crystal; space group; method; remark; result
Ta3Re2CoSi2B; P-62m; DFT-r2SCAN; -; "strain at the best match to ZnO(0001) that keeps its symmetry 1.7 %; smallest cell that fits ZnO(0001) within 2% 36 Å²; strain at the best simple match to ZnO(0001) that keeps its symmetry 1.7 %; strain at the best simple match to ZnO(0001) 1.7 %"
film of Al₅C₃N (0001) on trigonal Pr₂O₃ (0001); -; r2SCAN+rVV10; -; "work of separation 0.984 J/m²; shortest distance across 1.89 Å; interface dipole 0.208 eV"
C2/m Ni3Sn4(001) on Pm-3m BaZrO3(100); -; r2SCAN+rVV10 with HSE06 band edges; this method failed a lab check: a barrier's change between two metals on one substrate; "electron barrier 1.22 eV; hole barrier 3.46 eV"
film of ZrTe₂ (0001) on ZnSb₂O₆ (100); -; r2SCAN+rVV10; -; "shortest distance across 2.98 Å; interface dipole -1.37 eV"
ErSi; Cmcm; DFT-r2SCAN; -; energy of formation -0.90 eV/atom
MnTiO₃ (0001) covered by AlPO₄ (0001); -; r2SCAN+rVV10 with HSE06 band edges; -; "valence offset (film less substrate) -1.82 eV; conduction offset (film less substrate) 2.67 eV"
film of TbZn (100) on SrO (100); -; r2SCAN+rVV10; -; "shortest distance across 2.36 Å; interface dipole 2.68 eV"
film of cubic CuI (100) on TlCl (100), coincidence cell 2; -; r2SCAN+rVV10; -; "work of separation 0.154 J/m²; shortest distance across 3.65 Å; interface dipole -0.0280 eV"
Pnma Ni2Si(100) on Fm-3m Li3Sb(100); -; r2SCAN+rVV10; -; "shortest distance across 2.34 Å; interface dipole 1.99 eV"
film of Ca (100) on CoPt (001); -; r2SCAN+rVV10; -; "work of separation 3.29 J/m²; shortest distance across 2.92 Å; contact potential -2.43 eV"
HoPtAl; P6̄2m, hexagonal; DFT-r2SCAN; -; bulk modulus 123 GPa
monolayer ZrSSe stacked on monolayer SiH; -; r2SCAN+rVV10 with HSE06 band edges; "unreliable, as it has next to no gap; this method failed a lab check: barrier for holes"; hole barrier from the lower sheet into the upper 0.764 eV